First-principles data

Task: estimate the revTPSS result for LiBr2F (P4/mmm).
Answer: directional harmonic mean hole mass ⟨1/m_h*⟩⁻¹ 1.041 m0

Task: estimate the PBE result for Ag2BrI (C2/m).
Answer: directional harmonic mean hole mass ⟨1/m_h*⟩⁻¹ 0.543 m0

Q: What does LDA give for orthorhombic ordered SrHf₀.₅Ti₀.₅O₃ (Amm2) (+2.4% shear deformation between [001] and [100]) (remark: doubtful)?
A: The directional harmonic mean hole mass ⟨1/m_h*⟩⁻¹ is 1.335 m0.

Task: estimate the PBE result for tetragonal Cs₂Cu₂TiSe₄ (P4₂/mcm) (under 2 GPa) (remark: doubtful).
Answer: directional harmonic mean hole mass ⟨1/m_h*⟩⁻¹ 1.120 m0

Q: What does AM05 give for tetragonal ordered Ba₀.₅Ca₀.₅HfO₃ (P4/mmm) (remark: doubtful)?
A: The directional harmonic mean hole mass ⟨1/m_h*⟩⁻¹ is 1.261 m0.

Task: estimate the LDA result for monoclinic ordered WS₀.₂₅Se₁.₇₅ (Pm) (+3.6% shear deformation between [010] and [001]).
Answer: directional harmonic mean hole mass ⟨1/m_h*⟩⁻¹ 0.825 m0

Q: What does PBE give for CsCu2Cl3 (Cmcm) (+3% biaxial strain in the (001) plane)?
A: The directional harmonic mean hole mass ⟨1/m_h*⟩⁻¹ is 3.825 m0.

Task: estimate the PBE result for orthorhombic ordered RbGeCl₁.₅I₁.₅ (Pmmm) (remark: doubtful: the gap is so narrow that the bands may be inverted).
Answer: directional harmonic mean hole mass ⟨1/m_h*⟩⁻¹ 0.049 m0